{"compound": "Fe6CN", "space_group": "R-3, #148", "method": "r2SCAN meta-GGA", "mean Bader charge (Fe) [e]": 0.47, "mean Bader charge (C) [e]": -1.34, "mean Bader charge (N) [e]": -1.47}
{"compound": "C9H21AuBr5P", "space_group": "Cc, #9", "method": "r2SCAN+rVV10", "mean Bader charge (Au) [e]": 0.35, "mean Bader charge (C) [e]": -0.20, "mean Bader charge (P) [e]": 1.84, "mean Bader charge (H) [e]": 0.03, "mean Bader charge (Br) [e]": -0.22}
{"compound": "RaSrI4", "space_group": "R-3m, #166", "method": "r2SCAN+rVV10", "mean Bader charge (Ra) [e]": 1.56, "mean Bader charge (Sr) [e]": 1.60, "mean Bader charge (I) [e]": -0.79}
{"compound": "C13H8N2O5", "space_group": "Fdd2, #43", "method": "r2SCAN+rVV10", "mean Bader charge (C) [e]": 0.11, "mean Bader charge (H) [e]": 0.11, "mean Bader charge (O) [e]": -0.63, "mean Bader charge (N) [e]": 0.37}
{"compound": "La5CoAl2", "space_group": "Pbam", "method": "r2SCAN meta-GGA", "mean Bader charge (La) [e]": 0.96, "mean Bader charge (Co) [e]": -1.72, "mean Bader charge (Al) [e]": -1.54}
{"compound": "LiBi2PaO6", "space_group": "P2_1/c, #14", "method": "r2SCAN meta-GGA", "mean Bader charge (Li) [e]": 0.91, "mean Bader charge (Bi) [e]": 1.89, "mean Bader charge (Pa) [e]": 2.96, "mean Bader charge (O) [e]": -1.27}
{"compound": "Ba8SrB6N12", "space_group": "Pm-3m, #221", "method": "r2SCAN meta-GGA", "mean Bader charge (Ba) [e]": 1.51, "mean Bader charge (Sr) [e]": 1.56, "mean Bader charge (B) [e]": 2.08, "mean Bader charge (N) [e]": -2.17}
{"compound": "HfNbAu6", "space_group": "C2/m, #12", "method": "r2SCAN meta-GGA", "mean Bader charge (Hf) [e]": 1.94, "mean Bader charge (Nb) [e]": 1.52, "mean Bader charge (Au) [e]": -0.58}
{"compound": "Y3Ni4In2", "space_group": "C2/m, #12", "method": "r2SCAN meta-GGA", "mean Bader charge (Y) [e]": 1.59, "mean Bader charge (Ni) [e]": -0.99, "mean Bader charge (In) [e]": -0.42}
{"compound": "K3La3HfS8", "space_group": "R-3m, #166", "method": "r2SCAN+rVV10", "mean Bader charge (K) [e]": 0.82, "mean Bader charge (La) [e]": 1.92, "mean Bader charge (Hf) [e]": 2.28, "mean Bader charge (S) [e]": -1.31}
{"compound": "HfRuIrGa", "space_group": "F-43m", "method": "r2SCAN meta-GGA", "mean Bader charge (Hf) [e]": 1.74, "mean Bader charge (Ru) [e]": -0.75, "mean Bader charge (Ir) [e]": -1.48, "mean Bader charge (Ga) [e]": 0.49}
{"compound": "GaV3O9", "space_group": "C2/c", "method": "r2SCAN meta-GGA", "mean Bader charge (Ga) [e]": 2.11, "mean Bader charge (V) [e]": 2.31, "mean Bader charge (O) [e]": -1.01}
{"compound": "RhGa2Sn", "space_group": "Cmcm", "method": "r2SCAN meta-GGA", "mean Bader charge (Rh) [e]": -0.97, "mean Bader charge (Ga) [e]": 0.20, "mean Bader charge (Sn) [e]": 0.58}
{"compound": "K2Li2P2O7", "space_group": "C2/c, #15", "method": "r2SCAN meta-GGA", "mean Bader charge (K) [e]": 0.87, "mean Bader charge (Li) [e]": 0.91, "mean Bader charge (P) [e]": 3.85, "mean Bader charge (O) [e]": -1.61}
{"compound": "Rb2K2ZnAs2", "space_group": "R-3m, #166", "method": "r2SCAN+rVV10", "mean Bader charge (Rb) [e]": 0.72, "mean Bader charge (K) [e]": 0.76, "mean Bader charge (Zn) [e]": 0.04, "mean Bader charge (As) [e]": -1.50}
{"compound": "C23H15BrO", "space_group": "P21", "method": "r2SCAN+rVV10", "mean Bader charge (C) [e]": 0.02, "mean Bader charge (H) [e]": 0.06, "mean Bader charge (O) [e]": -1.16, "mean Bader charge (Br) [e]": -0.11}